Task: estimate the r²SCAN result for YbGaAl (P6_3/mmc).
Answer: net moment 0.00 μB/atom

Task: estimate the r²SCAN result for kutnahorite (CaMn(CO3)2).
Answer: net moment 0.00 μB/atom

Q: What does r²SCAN give for Mg3Cd (P63/mmc)?
A: The net moment is 0.00 μB/atom.

Task: estimate the r²SCAN result for TlAgCuF5 (C2/c).
Answer: net moment 0.00 μB/atom

Q: What does r²SCAN+rVV10 give for FeTh2S5 (C2/c)?
A: The net moment is 0.00 μB/atom.

Q: What does r²SCAN+rVV10 give for RbRuF6 (R-3)?
A: The net moment is 0.00 μB/atom.

Task: estimate the r²SCAN+rVV10 result for stibioclaudetite (SbAsO3) (P2_1/c).
Answer: net moment 0.00 μB/atom

Q: What does r²SCAN give for CaZn2N2 (I4/mmm)?
A: The net moment is 0.00 μB/atom.

Task: estimate the r²SCAN+rVV10 result for Rb2LiDyCl6 (I4/m) (remark: 4f moments left out).
Answer: net moment 0.00 μB/atom

Q: What does HSEsol give for Cs2SiS3 (C2/m)?
A: The net moment is 0.00 μB/atom.

Task: estimate the r²SCAN+rVV10 result for Zn(OH)F (Pnma).
Answer: net moment 0.00 μB/atom

Task: estimate the r²SCAN result for Mg2NiMn3O8 (C2/m).
Answer: net moment 0.21 μB/atom

Q: What does r²SCAN give for SrMn2As2 (P-3m1)?
A: The net moment is 0.00 μB/atom.

Task: estimate the r²SCAN result for U2SnN2 (I4/mmm) (remark: the magnetic order is undecided).
Answer: net moment 0.60 μB/atom

Q: What does r²SCAN+rVV10 give for Tl2AgSbSe3 (P2_13)?
A: The net moment is 0.00 μB/atom.

Q: What does r²SCAN give for CoNiP4 (P2_1/c)?
A: The net moment is 0.00 μB/atom.